Calculated properties

compound & symmetry & method & bulk modulus [GPa] \\
\hline
Au$_{3}$Ag$_{3}$Al$_{2}$ & P$\bar{6}$2m & DFT-PBEsol & 134 \\